{"compound": "CrFeSb4", "space_group": "P2/m, monoclinic", "system": "(110) face, 8.3 Å film", "method": "HSE06 hybrid DFT", "remark": "doubtful: it includes the strain energy of another functional's geometry", "surface energy [J/m2]": 0.35}
{"compound": "TiPtCuAl", "space_group": "F-43m, cubic", "system": "(110) face, 10.8 Å film", "method": "optB88-vdW", "density of states within about 0.2 eV of the Fermi level [states/eV per atom]": 0.564}
{"compound": "Cs2NaTbCl6", "space_group": "Fm-3m, cubic", "method": "r2SCAN meta-GGA", "largest spin moment on one atom [μB]": 5.807}
{"compound": "ZrTiAg", "system": "(100) film, about 9 Å thick", "method": "r2SCAN meta-GGA", "density of states within about 0.2 eV of the Fermi level [states/eV per atom]": 1.011}
{"compound": "NbMnFeAl", "space_group": "F-43m, cubic", "system": "neutral antisite Al on the Nb sublattice, 32-atom cell", "method": "PBEsol+DMFT", "largest lasting moment of a d shell in the paramagnet [μB]": 1.459, "largest instantaneous moment of a d shell [μB]": 2.292}
{"compound": "La2Pd4Zn3Hg", "space_group": "C222, orthorhombic", "method": "r2SCAN meta-GGA", "formation energy [eV/atom]": -0.63}
{"compound": "Ti2Mn3Si", "space_group": "P63/mmc", "method": "DFT (PBEsol)", "elastic constant C33 [GPa]": 388.8, "elastic constant C44 [GPa]": 100.0, "Poisson's ratio (Hill average)": 0.291, "longitudinal speed of sound in a polycrystal [km/s]": 7.595, "transverse speed of sound in a polycrystal [km/s]": 4.121, "elastic Debye temperature [K]": 592.0}
{"compound": "TiNi2Sn", "space_group": "Fm-3m, cubic", "system": "Sb at the Sn position, 1 in 8", "method": "DFT (PBEsol)", "density of states within about 0.4 eV of the Fermi level [states/eV per atom]": 0.636}
{"compound": "L12 NbCo3", "space_group": "Pm-3m, cubic", "method": "MS1", "density of states within about 0.4 eV of the Fermi level [states/eV per atom]": 0.642}
{"compound": "PdTeI", "space_group": "P4_2/mmc, tetragonal", "system": "Br at the Te position, 1 in 8", "method": "DFT (PBEsol)", "density of states within about 0.4 eV of the Fermi level [states/eV per atom]": 0.458}
{"compound": "YNi2Sb2", "system": "(100) film, about 9 Å thick (on the ordered crystal's own axes)", "method": "DFT (PBEsol)", "density of states within about 0.2 eV of the Fermi level [states/eV per atom]": 0.569}
{"compound": "Ca2PtPd3Al4", "space_group": "P-4m2, tetragonal", "system": "neutral Pt vacancy, 40-atom cell", "method": "r2SCAN meta-GGA", "mean outward shift of the defect site's first shell of neighbours [Å]": -0.253, "largest shift of a host atom [Å]": 0.284}
{"compound": "NaTi2O4", "space_group": "Fd-3m, cubic", "method": "PBEsol+DMFT", "largest lasting moment of a d shell in the paramagnet [μB]": 0.205, "largest instantaneous moment of a d shell [μB]": 1.248}
{"compound": "Sc2HfIr3", "space_group": "P4/mmm, tetragonal", "system": "(110) face, 8.8 Å film", "method": "DFT-LDA", "calculated band gap [eV]": 0.00}
{"compound": "HfTa2Te6", "space_group": "C2/m", "method": "PET-OMat-S (machine-learned potential)", "remark": "doubtful: it includes the strain energy of another functional's geometry", "formation energy [eV/atom]": -0.49}
{"compound": "Sb2TeSeBr2", "space_group": "Pm, monoclinic", "method": "HSE06+D3", "density [g/cm³]": 5.278, "mean distance to the nearest neighbour [Å]": 2.837, "mean distance from Te to its 3 nearest neighbours [Å]": 2.951, "mean distance from Se to its 3 nearest neighbours [Å]": 2.763}